With HSE06, we obtain for a (10-10) film of Ni2InGa2 (about 11 Å thick (on the ordered crystal's own axes)) an electronic density of states near the Fermi level (within about 0.2 eV) of 0.326 states/eV per atom.